| crystal | symmetry | theory | result |
|---|---|---|---|
| Ba-Ag-Sn-Bi compound Ba2Ag4SnBi3 | P-4m2, #115 | r²SCAN+rVV10 | average volume per atom 28.2 Å³/atom |
| nickel gold sulfide (Ni4AuS8) | F-43m, #216 | DFT (r2SCAN) | shortest Ni–S bond length 2.26 angstrom; shortest Au–S bond length 2.37 angstrom |